{"formula": "Co3Fe2Ge", "sg": "P-3m1, #164", "case": "vacancy: Co2", "xc": "two-component LDA, unrelaxed", "positron lifetime with Co2 missing [ps]": 164}